[ωB97M-V//ωB97X-D3(BJ)] gas-phase dissociation W(vinyl)F5⁺ (rearranged) → WF5⁺ + C2H3 (remark: not checked against measurements): dissociation energy at 0 K = 2.23 eV
[r²SCAN+rVV10] Si DB (back bonds: 2 Ge, 1 O) near the HfO2/SiO2/Si0.75Ge0.25(001) interface (Si0.75Ge0.25 pseudomorphic to Si), 0.4 Å into the Si0.75Ge0.25 from interface 4, the lower (001) face of Si0.75Ge0.25 against SiO2, total charge 0, reaction: among the atoms of Si-Cl + H2O, a step that breaks Si-Cl and forms Si-O, Hf-Cl and Cl-H (remark: one path at one site in one model; a more direct path may be much lower; not checked against measurements): reverse barrier = 1.38 eV
[r²SCAN] InGaZnO4 (R3m) with Ta on 6.25% of the In sites (7.7×10²⁰ cm⁻³), crystal with Ga and Zn in separate layers, periodic array of neutral dopants, at the undoped r2SCAN lattice, no spin-orbit coupling (remark: not checked against measurements): mean energy of the lowest Ta d level in the conduction band (above the valence band edge) = 3.38 eV, bottom of the lowest Ta d level in the conduction band (above the valence band edge) = 3.24 eV, top of the lowest Ta d level in the conduction band (above the valence band edge) = 3.42 eV, filling of the lowest Ta d level in the conduction band = 0.0 %, share on Ta of the lowest Ta d level in the conduction band = 55 %
[DD-r²SCAN] beta-Si3N4 (P63/m), Re on Si's site, net spin 0 μB at charge -1 and 1 μB at charge -2, in a metastable form at charge -1 (remark: one charge is never the lowest (negative U); such barriers missed their lab check, and real ones can be far lower): classical capture barrier from the configuration-coordinate curves (hole capture at charge -2) = 1.46 eV, Marcus capture barrier (hole capture at charge -2) = 1.25 eV
[r²SCAN] zinc-blende GaP (F-43m), Zn on Ga's site next to interstitial H, charge 0, C3v symmetry: bond length H-P (at the defect, 64-site cell, one k-point) = 1.408 Å, net spin moment = 0 μB
[r²SCAN + Boltzmann transport] CsCl-structured ScAl(110) with a thin Al2O3 capping layer made by melt-quenching, 51×10¹⁸ atoms/m² layer, arithmetic mean of 2 samples, lateral supercell area 128 Å² (remark: this method missed its lab check on pure metals; a learned potential made the layer; the bare face reconstructs in this cell): diffuseness 1 - p of electron scattering (share of drift momentum lost, 0 if specular) = 0.424, added resistivity times thickness per surface of a thick film (averaged over current directions) = 15.97 μΩ cm nm, added resistivity times thickness per surface of a thick film (current along [001]) = 15.86 μΩ cm nm, added resistivity times thickness per surface of a thick film (current along [1-10]) = 16.09 μΩ cm nm
[optB86b-vdW on r²SCAN geometries] MoN (Pnma), Al on N's site (remark: not checked against measurements; the perfect host can distort, which makes this less sure): solution energy (against bulk Al and N2) = 6.00 eV
[a mean-field microkinetic model on rev-vdW-DF2 (worse than guessing on published processes)] CoSi thermal ALD on Co/Si-terminated CoSi(100) using sequential pulses of CoCl2(TMEDA), SiHCl3 and H2, doses: 10 Pa for 2 s then 100 Pa for 10 s then 100 Pa for 10 s, with 5 s purges, tmeda: tetramethylethylenediamine (remark: this model missed its lab check; growth from the precursor alone may be false; the precursor already loosens a ligand as it lands; the model has no sink for the precursor's carbon, so any that stays limits growth; some by-products' volatility is assumed; the precursor may go on decomposing, so the real window may end far lower; the film may be impure; a dose's limit may be the assumed depth at some temperatures): lowest temperature of the ALD window (scanned from 50 to 400 °C) = 150 °C
[PBEsol on HSE06 geometries] rutile germanium(IV) oxide, Ge monovacancy paired with an O monovacancy, charge -1, spin 1/2, about Cs symmetry, nucleus: Ge with 6 O at 1.75 to 1.99 Å, 4.3 Å from the atom with the most spin: quadrupole coupling eQVzz/h of ⁷³Ge = 24.0 MHz, net spin on the atom (in its Voronoi cell) = -0.001 electrons
[TASK on r²SCAN geometries] GaAs (F-43m) with Mg replacing 1.56% of the Ga atoms (3.4×10²⁰ cm⁻³), periodically doped with neutral impurities, r2SCAN cell parameters from before doping, excluding SOC (remark: the same calculation in HSE06 missed its lab check): rise of the absorption edge = 0.278 eV, optical effective mass of the holes = 0.401 m_e, unscreened plasma energy = 1.09 eV
[ωB97M-V//r²SCAN+rVV10] O2 adsorbed on dried amorphous SiO2, with strained, exposed Si and 1.4 free OH per nm², coverage 0.69 per nm², intact (remark: the same calculation in r2SCAN+rVV10 missed its lab check; one small patch, and a learned potential made the glass; the surface is metastable, as it has a lower form): adsorption energy (negative if bound) = -0.21 eV
[LDA on rescaled PBEsol geometries] Rh (elemental rhodium) (Fm-3m, cubic), (112) surface plane, stepped surface with (111) terraces, unreconstructed (remark: not checked against measurements): surface energy = 3.0 J/m²
[RPBE//rev-vdW-DF2] Ru(0001) surface with adsorbed 1,3-cyclohexadiene, 1.02 nm² cell, chd: 1,3-cyclohexadiene (remark: not checked against measurements; at best metastable in rev-vdW-DF2): mean adsorption energy per adsorbate (negative if bound) (1.0 per nm²) = -0.72 eV
[a collision-limit estimate on ωB97M-V//PBE0-D3(BJ)] the gas-phase reaction WF5Br → WF5 + Br (remark: not checked against measurements): log10 of an upper bound on the high-pressure rate constant in s⁻¹ (200 °C) = -6.8, log10 of an upper bound on the high-pressure rate constant in s⁻¹ (300 °C) = -2.5, log10 of an upper bound on the high-pressure rate constant in s⁻¹ (400 °C) = 0.4
[HSE06 on r²SCAN geometries] Si3Ge (P-4m2) with In on 12.5% of the Ge sites (1.5×10²¹ cm⁻³), ordered alloy, periodic array of neutral dopants, at the undoped r2SCAN lattice, no spin-orbit coupling (remark: not checked against measurements): Fermi level below the valence band edge = 0.399 eV, Fermi level below the conduction band edge = 1.094 eV
[r²SCAN with HSE06 band edges + a polaron self-interaction correction] ferroelectric orthorhombic zirconium(IV) oxide, Zr-site Ca, at the chemical-potential limit giving the lowest formation energy, Δμ(Ca) = -5.67 eV, Δμ(Zr) = -8.99 eV (elemental references) (remark: not checked against measurements): formation energy with Fermi level at valence band top (charge -1) = 4.36 eV
[r²SCAN ΔSCF] α-aluminum(III) oxide (R-3c, rhombohedral), Al-site Pd, charge +1, atom: Al with 6 O at 1.82 to 2.04 Å, 2.7 Å from the defect (remark: such values missed their lab check, which had only other elements): core-level Al 2p binding-energy shift (relative to the perfect crystal) = 0.68 eV, initial-state part of the Al 2p shift (relative to the perfect crystal) = 0.74 eV, final-state (screening) part of the Al 2p shift (relative to the perfect crystal) = -0.06 eV
[r²SCAN+rVV10] Sb(SiMe3)3 adsorbed on bare Cu(111), undissociated, 0.67 molecules/nm²: net Bader charge on the adsorbate = 0.26 e, work function change on adsorption = -1.46 eV
[HSE06 on r²SCAN+rVV10 geometries] boron-doped wurtzite GaN (16.7% of cation sites), film orientation (0001), 0% biaxial strain, single quasi-random Ga40B8N48 supercell, lowest unconstrained path located for switching 48 formula units (remark: not checked against measurements): switching barrier = 102.0 meV per formula unit
[HSE06] regular network Si-O bond near the interface of a-InGaZnO4 with an a-SiO2 overlayer, 0.1 Å into the amorphous InGaZnO4 from interface 2, total charge 0, reaction: Si-O + H2 → Si-H + H-O (remark: one path at one site in one model; an end point may not be fully relaxed; the path dips below its start; not checked against measurements): energy of the initial state relative to the neutral site alone and H2 in the gas = 0.33 eV
[HSE06 + Boltzmann transport with a constant mean free path] L12 Al3Lu, crystal structure from r2SCAN (remark: the same calculation in r2SCAN missed its lab check): ordinary weak-field Hall coefficient at 295 K (negative if electron-like) = -1.19 ×10⁻¹⁰ m³/C
[r²SCAN] Si dangling bond with mixed back-bonding (two O, one Si) near SiO2-covered Si(110), 1.4 Å into the amorphous SiO2 from interface 1, total charge 0, reaction: Si-H + H′2 → Si-H′ + HH′ (remark: one path at one site in one model; only H's modes are counted; the same calculation in HSE06 missed its lab check): zero-point correction to the forward barrier (with hydrogen) = -0.048 eV, zero-point correction to the forward barrier (with deuterium) = -0.034 eV, zero-point correction to the reverse barrier (with hydrogen) = 0.011 eV, zero-point correction to the reverse barrier (with deuterium) = 0.008 eV, zero-point correction to the reaction energy (with hydrogen) = -0.058 eV, zero-point correction to the reaction energy (with deuterium) = -0.041 eV
[LDA] 4L-WSe2 with stacking order AbA-BaB-AcA-CaC, bottom-up stacking notation, uppercase anions (remark: not checked against measurements): lattice constant (fixed at the lone layer's) = 3.252 Å, electrostatic potential step (vacuum above minus below) = -65.1 mV, out-of-plane 2D polarization (positive upward) = -0.576 pC/m
[r²SCAN] low-density a-InGaZnO4 model with ρ = 4.75 g·cm⁻³, O atom (bonded to 1 In, 1 Ga and 1 Zn; 3.16 Å from the defect) at interstitial H (charge -1; as a hydroxyl; nearest metals Ga at 2.4 Å, In at 2.5 Å, Zn at 2.7 Å, In at 2.9 Å and In at 3.0 Å) (remark: not checked against measurements; a learned potential made the glass; metals trap two of the electrons, and in HSE06 such forms are almost never as stable as charge +1; without the cell's charged background, about 0.2 eV higher per unit of positive charge; with the core hole its sign may differ): initial-state O 1s binding-energy shift (relative to its element's mean in the defect-free film) = -0.15 eV, initial-state O 1s binding-energy shift (relative to the same atom without the defect) = 0.20 eV